DFT results

Ho<sub>3</sub>Cu<sub>4</sub>Ge<sub>4</sub> (space group Immm) by r²SCAN → formation energy per atom -0.7 eV per atom
SrTe3O8 (space group P42/m) by r²SCAN+rVV10 → formation energy per atom -1.6 eV per atom
ScTi<sub>2</sub>Sn (space group Cmcm) by r²SCAN → formation energy per atom -0.4 eV per atom
palladium triphosphide (space group Im-3) by r²SCAN → formation energy per atom -0.3 eV per atom